compound  symmetry  system  method  remark  result
Sn$_2$KAsBr$_2$  P$\bar{6}$m2  shear strain of +3.6% between the [0001] and [11$\bar{2}$0] directions  GGA-PBEsol  without LO-TO splitting  ω$_{max}$(Γ) 162 cm-1
klockmannite CuSe  P63/mmc  +2% uniaxial strain along [0001], other dimensions held  PBE+D4  -  electronic DOS in a window of about ±0.4 eV centered on the Fermi energy 0.333 states/eV per atom